DFT results

Ni3Co2 (Immm, orthorhombic) | r2SCAN meta-GGA (remark: doubtful: it includes the strain energy of another functional's geometry) | E_f: 0.0 eV atom⁻¹
PbCd2S3 (I4/mmm, tetragonal) | SevenNet-l3i5 (machine-learned potential) | volume per atom: 23 Å³ per atom
W5Mo5Nb2 (P2/c, monoclinic) | r2SCAN meta-GGA | electronic density of states near the Fermi level (within about 0.4 eV): 0.458 states/eV per atom
LaIr2Zn2 (I4/mmm) | vdW-DF2 | volume per atom: 21 Å³ per atom